## individual Pd atom on an uncovered NiAl(110) substrate
r2SCAN+rVV10 results
shortest distance to an Ni atom at the most stable adsorption site: 2.47 Å
vertical distance above the outermost atom of the clean surface, at the minimum-energy site: 1.63 Å
net atomic charge from Bader analysis at the most stable site: -0.86 e
abs(ms) of the adatom from Hirshfeld partitioning, lowest-energy adsorption site: 0.00 μ_B